Calculated properties

When SnCSi2O8 (Pm) is calculated with MACE-MPA-0 (machine-learned potential), the lowest optical phonon at the zone centre (negative if imaginary) is -545.1 cm⁻¹.
We ran PBEsol on trigonal nickel metaphosphate (P-31m) (remark: not the ground state) and found that its elastic constant C44 is 87.97 GPa, its largest spin moment on one atom is 1.632 μB, its Poisson's ratio (Hill average) is 0.244, its longitudinal speed of sound in a polycrystal is 8.939 km/s, its transverse speed of sound in a polycrystal is 5.204 km/s and its elastic Debye temperature is 844.5 K.
When trigonal Ga<sub>2</sub>NP (P3m1) (P3m1 ordering, 12% unlike pairs) is calculated with PBE, the energy relative to the P3m1 order with 25% unlike pairs is -10.20 meV/atom.
We ran PBE on TlAuSnF6 (P3m1) and found that its formation energy is -1.80 eV/atom.
When tetragonal K<sub>2</sub>ReF<sub>4</sub>Cl<sub>2</sub> (P4/mmm) (at p = 4.5 GPa) is calculated with vdW-DF-cx, the calculated band gap is 0.00 eV.
We ran PBE+D3(BJ) on trigonal W<sub>2</sub>MoReS<sub>8</sub> (P3m1) (at p = 2 GPa) and found that its volume is 16.6 Å³/atom.
We ran LDA on SnSi3O8 (Fmm2) (at 4 GPa) and found that its calculated smallest direct gap is 3.337 eV.
We ran PBEsol on tetragonal BaCaTi<sub>2</sub>O<sub>6</sub> (P4/mmm) (+1% isotropic strain within the (001) plane) and found that its strain normal to the (001) plane is -0.597 %.
We ran LDA on In2PAs (P-4m2) (-2% uniaxial strain along [001]) (remark: without LO-TO splitting) and found that its highest zone-center phonon is 309 cm-1.
When spinel lithium manganese oxide is calculated with RPBE, the magnetic moment is 0.71 μB/atom.
When monoclinic Mg<sub>2</sub>Zn<sub>2</sub>STe<sub>3</sub> (Pm) (+0.8% isotropic strain within the (001) plane) is calculated with PET-OMAD-S (machine-learned potential), the energy relative to the unstrained cell is 0.896 meV/atom and the mean in-plane stress, positive in tension is 0.622 GPa.
When trigonal Mo<sub>5</sub>TiN<sub>6</sub> (P-3m1) is calculated with PBE, the density is 8.470 g/cm³, the mean distance to the nearest neighbour is 2.149 Å, the lattice constant a is 2.893 Å, the lattice constant c is 16.55 Å and the mean distance from the Mo site to its 6 nearest neighbours is 2.186 Å.
When trigonal ordered HfS<sub>0.5</sub>Se<sub>1.5</sub> (P-3m1) (P-3m1 ordering, 25% unlike pairs) is calculated with PBE+D3(BJ), the volume is 23.5 Å³/atom.
We ran PBEsol on trigonal Al<sub>3</sub>As<sub>2</sub>Sb (P3m1) and found that its hole mass (harmonic mean over directions) is 0.227 m_e, its shear modulus (Hill average) is 35.02 GPa, its Young's modulus (Hill average) is 88.89 GPa, its elastic constant C11 is 116.6 GPa and its elastic constant C12 is 40.07 GPa.
When WC-type MoN (P-6m2) (-3% biaxial strain in the (0001) plane) is calculated with WC, the density of states within about 0.2 eV of the Fermi level is 0.513 states/eV per atom and the mean Fermi velocity is 6.823 10⁵ m/s.
When monoclinic PbSi<sub>2</sub>Ge<sub>3</sub> (Cm) (+2.25% isotropic strain within the (100) plane) is calculated with r²SCAN, the density of states within about 0.4 eV of the Fermi level is 0.087 states/eV per atom, the energy relative to the unstrained cell is 8.660 meV/atom and the mean in-plane stress, positive in tension is 2.465 GPa.